r2SCAN+rVV10 predicts that LaRuGe (P4/nmm) has a mean atomic volume of 22 Å3/atom.